Calculated properties

At the DFT (r2SCAN) level, zinc-blende Sn0.5Ge0.5 shows a shear modulus of 36 GPa and a Young's modulus of 89 GPa. According to r2SCAN+rVV10, CsP3O8 (#147) has a shear modulus of 44 GPa and a Young's modulus of 104 GPa.